{"compound": "Ca17CuMo5O36Re", "space_group": "No. 1", "system": "(1-12) facet", "method": "r²SCAN", "surface energy per unit area [J/m^2]": 1.01}